crystal; symmetry; method; result
Bi2TeSe; R-3m; r2SCAN+rVV10; "spin polarisation of the current, negative for the minority spin 0.00 %; root-mean-square Fermi velocity 11.39 10⁵ m/s; lowest plasma frequency of any direction 5.93 eV; resistivity times mean free path 10.5 10⁻¹⁶ Ω m²; resistivity times mean free path, along the best axis 9.0 10⁻¹⁶ Ω m²; resistivity times mean free path, along the worst axis 15.4 10⁻¹⁶ Ω m²"
AuY; Cmcm; DFT-r2SCAN; "spin polarisation of the current, negative for the minority spin 0.00 %; lowest plasma frequency of any direction 3.45 eV; highest plasma frequency of any direction 4.11 eV; resistivity times mean free path 15.9 10⁻¹⁶ Ω m²; resistivity times mean free path, along the best axis 13.9 10⁻¹⁶ Ω m²; resistivity times mean free path, along the worst axis 18.1 10⁻¹⁶ Ω m²"
SnBiSe2; P4/mmm; r2SCAN+rVV10; "spin polarisation of the current, negative for the minority spin 0.00 %; root-mean-square Fermi velocity 7.35 10⁵ m/s; lowest plasma frequency of any direction 5.28 eV; resistivity times mean free path 14.0 10⁻¹⁶ Ω m²; resistivity times mean free path, along the best axis 13.1 10⁻¹⁶ Ω m²; resistivity times mean free path, along the worst axis 14.4 10⁻¹⁶ Ω m²"
Mg2Y; I4/mmm; DFT-r2SCAN; "spin polarisation of the current, negative for the minority spin 0.00 %; lowest plasma frequency of any direction 4.48 eV; highest plasma frequency of any direction 5.02 eV; resistivity times mean free path 12.9 10⁻¹⁶ Ω m²; resistivity times mean free path, along the best axis 12.5 10⁻¹⁶ Ω m²; resistivity times mean free path, along the worst axis 13.6 10⁻¹⁶ Ω m²"
Pd2NiTi; P4/mmm; DFT-r2SCAN; "spin polarisation of the current, negative for the minority spin 0.00 %; lowest plasma frequency of any direction 2.59 eV; highest plasma frequency of any direction 2.66 eV; resistivity times mean free path 33.6 10⁻¹⁶ Ω m²; resistivity times mean free path, along the best axis 33.1 10⁻¹⁶ Ω m²; resistivity times mean free path, along the worst axis 33.8 10⁻¹⁶ Ω m²"
PbMg2N; P63/mmc; DFT-r2SCAN; "spin polarisation of the current, negative for the minority spin 0.00 %; lowest plasma frequency of any direction 2.08 eV; highest plasma frequency of any direction 7.30 eV; resistivity times mean free path 14.8 10⁻¹⁶ Ω m²; resistivity times mean free path, along the best axis 10.8 10⁻¹⁶ Ω m²; resistivity times mean free path, along the worst axis 56.6 10⁻¹⁶ Ω m²"
InBiCsCl6; F-43m; DFT-r2SCAN; "spin polarisation of the current, negative for the minority spin 0.00 %; lowest plasma frequency of any direction 2.56 eV; highest plasma frequency of any direction 2.56 eV; resistivity times mean free path 47.4 10⁻¹⁶ Ω m²; resistivity times mean free path, along the best axis 47.4 10⁻¹⁶ Ω m²; resistivity times mean free path, along the worst axis 47.4 10⁻¹⁶ Ω m²"
Zn3Ag2Cu; P-3m1; DFT-r2SCAN; "spin polarisation of the current, negative for the minority spin 0.00 %; lowest plasma frequency of any direction 8.55 eV; highest plasma frequency of any direction 9.21 eV; resistivity times mean free path 8.5 10⁻¹⁶ Ω m²; resistivity times mean free path, along the best axis 8.3 10⁻¹⁶ Ω m²; resistivity times mean free path, along the worst axis 9.1 10⁻¹⁶ Ω m²"
Cu4S5; I-42m; r2SCAN+rVV10; "spin polarisation of the current, negative for the minority spin 0.00 %; root-mean-square Fermi velocity 1.97 10⁵ m/s; lowest plasma frequency of any direction 2.03 eV; resistivity times mean free path 24.6 10⁻¹⁶ Ω m²; resistivity times mean free path, along the best axis 21.7 10⁻¹⁶ Ω m²; resistivity times mean free path, along the worst axis 26.4 10⁻¹⁶ Ω m²"
Ga3Ti; I4/mmm; DFT-r2SCAN; "spin polarisation of the current, negative for the minority spin 0.00 %; lowest plasma frequency of any direction 3.07 eV; highest plasma frequency of any direction 4.72 eV; resistivity times mean free path 19.3 10⁻¹⁶ Ω m²; resistivity times mean free path, along the best axis 15.8 10⁻¹⁶ Ω m²; resistivity times mean free path, along the worst axis 34.0 10⁻¹⁶ Ω m²"
ZrHf3C2; R-3m; DFT-r2SCAN; "spin polarisation of the current, negative for the minority spin 0.00 %; lowest plasma frequency of any direction 2.94 eV; highest plasma frequency of any direction 3.76 eV; resistivity times mean free path 16.4 10⁻¹⁶ Ω m²; resistivity times mean free path, along the best axis 14.7 10⁻¹⁶ Ω m²; resistivity times mean free path, along the worst axis 21.5 10⁻¹⁶ Ω m²"
Y3Te2Se2; C2/m; r2SCAN+rVV10; "spin polarisation of the current, negative for the minority spin 0.00 %; root-mean-square Fermi velocity 5.73 10⁵ m/s; lowest plasma frequency of any direction 2.79 eV; resistivity times mean free path 31.7 10⁻¹⁶ Ω m²; resistivity times mean free path, along the best axis 25.8 10⁻¹⁶ Ω m²; resistivity times mean free path, along the worst axis 38.0 10⁻¹⁶ Ω m²"
In2Bi2Ba3KO12; R-3m; DFT-r2SCAN; "spin polarisation of the current, negative for the minority spin -58 %; lowest plasma frequency of any direction 0.70 eV; highest plasma frequency of any direction 1.39 eV; resistivity times mean free path 93.4 10⁻¹⁶ Ω m²; resistivity times mean free path, along the best axis 67.6 10⁻¹⁶ Ω m²; resistivity times mean free path, along the worst axis 392.4 10⁻¹⁶ Ω m²"
Ta2Ca2O6F; Fd-3m; DFT-r2SCAN; "spin polarisation of the current, negative for the minority spin 38 %; lowest plasma frequency of any direction 0.50 eV; highest plasma frequency of any direction 0.50 eV; resistivity times mean free path 219.3 10⁻¹⁶ Ω m²; resistivity times mean free path, along the best axis 219.3 10⁻¹⁶ Ω m²; resistivity times mean free path, along the worst axis 219.3 10⁻¹⁶ Ω m²"
In5F12; Im-3; r2SCAN+rVV10; "spin polarisation of the current, negative for the minority spin 0.00 %; root-mean-square Fermi velocity 5.08 10⁵ m/s; lowest plasma frequency of any direction 2.11 eV; resistivity times mean free path 56.3 10⁻¹⁶ Ω m²; resistivity times mean free path, along the best axis 56.3 10⁻¹⁶ Ω m²; resistivity times mean free path, along the worst axis 56.3 10⁻¹⁶ Ω m²"
HfTe3; P21/m; r2SCAN+rVV10; "spin polarisation of the current, negative for the minority spin 0.00 %; root-mean-square Fermi velocity 6.90 10⁵ m/s; lowest plasma frequency of any direction 0.79 eV; resistivity times mean free path 30.0 10⁻¹⁶ Ω m²; resistivity times mean free path, along the best axis 13.7 10⁻¹⁶ Ω m²; resistivity times mean free path, along the worst axis 320.0 10⁻¹⁶ Ω m²"
CsLaNi4P4; P4/nmm; DFT-r2SCAN; "spin polarisation of the current, negative for the minority spin 0.00 %; lowest plasma frequency of any direction 0.24 eV; highest plasma frequency of any direction 4.93 eV; resistivity times mean free path 14.7 10⁻¹⁶ Ω m²; resistivity times mean free path, along the best axis 9.8 10⁻¹⁶ Ω m²; root-mean-square Fermi velocity 4.36 10⁵ m/s"
ZnHgPt; I4mm; r2SCAN+rVV10; "spin polarisation of the current, negative for the minority spin 0.00 %; root-mean-square Fermi velocity 8.77 10⁵ m/s; lowest plasma frequency of any direction 6.31 eV; resistivity times mean free path 10.5 10⁻¹⁶ Ω m²; resistivity times mean free path, along the best axis 9.6 10⁻¹⁶ Ω m²; resistivity times mean free path, along the worst axis 11.0 10⁻¹⁶ Ω m²"
TaO2; Fm-3m; DFT-r2SCAN; "spin polarisation of the current, negative for the minority spin 100 %; lowest plasma frequency of any direction 1.90 eV; highest plasma frequency of any direction 1.90 eV; resistivity times mean free path 27.8 10⁻¹⁶ Ω m²; resistivity times mean free path, along the best axis 27.8 10⁻¹⁶ Ω m²; resistivity times mean free path, along the worst axis 27.8 10⁻¹⁶ Ω m²"
InPd; P213; r2SCAN+rVV10; "spin polarisation of the current, negative for the minority spin 0.00 %; root-mean-square Fermi velocity 7.80 10⁵ m/s; lowest plasma frequency of any direction 5.37 eV; resistivity times mean free path 14.1 10⁻¹⁶ Ω m²; resistivity times mean free path, along the best axis 14.1 10⁻¹⁶ Ω m²; resistivity times mean free path, along the worst axis 14.1 10⁻¹⁶ Ω m²"
Zr4Hf2KAs3Te6; Amm2; DFT-r2SCAN; "spin polarisation of the current, negative for the minority spin 0.00 %; lowest plasma frequency of any direction 0.32 eV; highest plasma frequency of any direction 2.76 eV; resistivity times mean free path 49.2 10⁻¹⁶ Ω m²; resistivity times mean free path, along the best axis 32.9 10⁻¹⁶ Ω m²; root-mean-square Fermi velocity 4.72 10⁵ m/s"
Al2Si; P63/mmc; DFT-r2SCAN; "spin polarisation of the current, negative for the minority spin 0.00 %; lowest plasma frequency of any direction 10.10 eV; highest plasma frequency of any direction 10.30 eV; resistivity times mean free path 6.6 10⁻¹⁶ Ω m²; resistivity times mean free path, along the best axis 6.6 10⁻¹⁶ Ω m²; resistivity times mean free path, along the worst axis 6.6 10⁻¹⁶ Ω m²"
CsNiPb4; I4/mcm; DFT-r2SCAN; "spin polarisation of the current, negative for the minority spin 0.00 %; lowest plasma frequency of any direction 1.26 eV; highest plasma frequency of any direction 3.27 eV; resistivity times mean free path 25.1 10⁻¹⁶ Ω m²; resistivity times mean free path, along the best axis 18.3 10⁻¹⁶ Ω m²; resistivity times mean free path, along the worst axis 98.8 10⁻¹⁶ Ω m²"
In3BrCl3; R3c; r2SCAN+rVV10; "spin polarisation of the current, negative for the minority spin 0.00 %; root-mean-square Fermi velocity 2.05 10⁵ m/s; lowest plasma frequency of any direction 1.20 eV; resistivity times mean free path 53.9 10⁻¹⁶ Ω m²; resistivity times mean free path, along the best axis 36.9 10⁻¹⁶ Ω m²; resistivity times mean free path, along the worst axis 70.2 10⁻¹⁶ Ω m²"
MoYN2; Pnma; DFT-r2SCAN; "spin polarisation of the current, negative for the minority spin 0.00 %; lowest plasma frequency of any direction 1.65 eV; highest plasma frequency of any direction 2.34 eV; resistivity times mean free path 68.0 10⁻¹⁶ Ω m²; resistivity times mean free path, along the best axis 48.4 10⁻¹⁶ Ω m²; resistivity times mean free path, along the worst axis 87.0 10⁻¹⁶ Ω m²"
Sn2CsCl6; Fm-3m; r2SCAN+rVV10; "spin polarisation of the current, negative for the minority spin 0.00 %; root-mean-square Fermi velocity 8.31 10⁵ m/s; lowest plasma frequency of any direction 2.83 eV; resistivity times mean free path 51.5 10⁻¹⁶ Ω m²; resistivity times mean free path, along the best axis 51.5 10⁻¹⁶ Ω m²; resistivity times mean free path, along the worst axis 51.5 10⁻¹⁶ Ω m²"
WRu3; P63/mmc; DFT-r2SCAN; "spin polarisation of the current, negative for the minority spin 0.00 %; lowest plasma frequency of any direction 4.73 eV; highest plasma frequency of any direction 6.41 eV; resistivity times mean free path 7.3 10⁻¹⁶ Ω m²; resistivity times mean free path, along the best axis 5.0 10⁻¹⁶ Ω m²; resistivity times mean free path, along the worst axis 9.7 10⁻¹⁶ Ω m²"
HgAu5Si; P4/mmm; DFT-r2SCAN; "spin polarisation of the current, negative for the minority spin 0.00 %; lowest plasma frequency of any direction 7.16 eV; highest plasma frequency of any direction 7.22 eV; resistivity times mean free path 10.6 10⁻¹⁶ Ω m²; resistivity times mean free path, along the best axis 10.5 10⁻¹⁶ Ω m²; resistivity times mean free path, along the worst axis 10.9 10⁻¹⁶ Ω m²"
Nb2BaKO6; Fm-3m; DFT-r2SCAN; "spin polarisation of the current, negative for the minority spin 0.00 %; lowest plasma frequency of any direction 3.83 eV; highest plasma frequency of any direction 3.83 eV; resistivity times mean free path 21.1 10⁻¹⁶ Ω m²; resistivity times mean free path, along the best axis 21.1 10⁻¹⁶ Ω m²; resistivity times mean free path, along the worst axis 21.1 10⁻¹⁶ Ω m²"
AlZn3Cu4; Im-3m; DFT-r2SCAN; "spin polarisation of the current, negative for the minority spin 0.00 %; lowest plasma frequency of any direction 8.32 eV; highest plasma frequency of any direction 8.32 eV; resistivity times mean free path 9.2 10⁻¹⁶ Ω m²; resistivity times mean free path, along the best axis 9.2 10⁻¹⁶ Ω m²; resistivity times mean free path, along the worst axis 9.2 10⁻¹⁶ Ω m²"
Ag2Zr; P6/mmm; DFT-r2SCAN; "spin polarisation of the current, negative for the minority spin 0.00 %; lowest plasma frequency of any direction 4.72 eV; highest plasma frequency of any direction 5.99 eV; resistivity times mean free path 10.4 10⁻¹⁶ Ω m²; resistivity times mean free path, along the best axis 8.1 10⁻¹⁶ Ω m²; resistivity times mean free path, along the worst axis 12.1 10⁻¹⁶ Ω m²"
SnF3; R-3c; r2SCAN+rVV10; "spin polarisation of the current, negative for the minority spin 0.00 %; root-mean-square Fermi velocity 7.54 10⁵ m/s; lowest plasma frequency of any direction 3.56 eV; resistivity times mean free path 30.6 10⁻¹⁶ Ω m²; resistivity times mean free path, along the best axis 30.6 10⁻¹⁶ Ω m²; resistivity times mean free path, along the worst axis 30.6 10⁻¹⁶ Ω m²"